DFT results

We ran r2SCAN meta-GGA on a Ga dangling bond (backed by three N) with added NH2 near the interface of Al2O3 on Al0.25Ga0.75N(0001) (0.8 Å into the Al0.25Ga0.75N from its (0001) gallium-face interface with Al2O3 (interface 1)) (remark: one site in one model; the site was built around H, so may be tight; a lower structure may be missing; the passivant also bonds to other atoms; its depth differs with its charge; not checked against measurements) and found that its passivation reaction energy (negative = exothermic) with N2 and H2 molecules as reservoirs, EF at mid-gap of Al0.25Ga0.75N is -0.86 eV and its ΔEr of passivation by NH3 releasing 1/2 H2 (ΔEr < 0 exothermic), EF = midgap of Al0.25Ga0.75N is 0.13 eV.

We ran r2SCAN meta-GGA on a Ga dangling bond (backed by two As and one O) with added NH2 near the interface of Al2O3 on Ga-terminated GaAs(001) (0.7 Å deep in GaAs, from interface 1 at its cation-terminated top (001) face bordering Al2O3) (remark: one site in one model; the site was built around H, so may be tight; a lower structure may be missing; the passivant also bonds to other atoms; not checked against measurements) and found that its passivation reaction energy (negative = exothermic) with N2 and H2 molecules as reservoirs, EF at mid-gap of GaAs is -2.02 eV and its ΔEr of passivation by NH3 releasing 1/2 H2 (ΔEr < 0 exothermic), EF = midgap of GaAs is -1.03 eV.

When a three-N-backbonded Si dangling bond plus NH2 near the interface between Si3N4 and the polar faces of GaN (1.0 Å inside the a-Si3N4 layer, measured from interface 2 with the N-face (000-1) of GaN) is calculated with HISS (remark: one site in one model; the site was built around H, so may be tight; a lower structure may be missing; not checked against measurements), the passivation reaction energy (negative = exothermic) with N2 and H2 molecules as reservoirs, EF at mid-gap of GaN is -1.75 eV and the ΔEr of passivation by NH3 releasing 1/2 H2 (ΔEr < 0 exothermic), EF = midgap of GaN is -0.52 eV.

We ran HSE06 hybrid DFT on a Si dangling bond (backed by two Si and one O) with added NH2 near the interface of HfO2/SiO2 on Si(001) (d = 0.5 Å into Si, interface 4: lower Si(001)/SiO2) (remark: one site in one model; the site was built around H, so may be tight; a lower structure may be missing; its depth differs with its charge; not checked against measurements) and found that its passivation reaction energy (negative = exothermic) with N2 and H2 molecules as reservoirs, EF at mid-gap of Si is -2.79 eV and its reaction energy ΔE of defect + NH3 → passivated defect + 1/2 H2 (Fermi level at Si midgap, negative when exothermic) is -1.68 eV.

We ran r2SCAN meta-GGA on a Ga dangling bond (backed by two As and one O) with added NH2 near the interface of Al2O3 on cation-terminated In0.5Ga0.5As(001) (0.4 Å deep in In0.5Ga0.5As, from interface 1 at its cation-terminated top (001) face bordering Al2O3) (remark: one site in one model; the site was built around H, so may be tight; a lower structure may be missing; not checked against measurements) and found that its passivation reaction energy (negative = exothermic) with N2 and H2 molecules as reservoirs, EF at mid-gap of In0.5Ga0.5As is -1.44 eV and its ΔEr of passivation by NH3 releasing 1/2 H2 (ΔEr < 0 exothermic), EF = midgap of In0.5Ga0.5As is -0.45 eV.

We ran r2SCAN meta-GGA on an O vacancy with extra NH, near the a-La2O3/a-SiO2 interface (1.8 Å into the a-La2O3 from interface 1) (remark: one site in one model; the defect moves or rebonds away from this site; a lower structure may be missing; not checked against measurements) and found that its passivation energy E_pass with N2 and H2 molecules as atom reservoirs, negative for exothermic, at mid-gap EF of amorphous La2O3 is 0.35 eV and its reaction energy of defect + NH3 → passivated defect + H2 (negative if exothermic), Fermi level at mid-gap of amorphous La2O3 is 1.34 eV.

We ran HSE06 hybrid DFT on an O vacancy with added NH near the interface of amorphous SiO2 on β-Ga2O3(-201) (at a depth of 1.0 Å inside the β-Ga2O3, measured from interface 1) (remark: one site in one model; the passivant doesn't stay bonded at the defect; not checked against measurements) and found that its passivation reaction energy (negative if exothermic) exchanging atoms with N2 molecules and H2 molecules (Fermi level at mid-gap of β-Ga2O3) is -0.71 eV and its passivation reaction energy (negative if exothermic) from NH3, releasing H2 (Fermi level at mid-gap of β-Ga2O3) is 0.40 eV.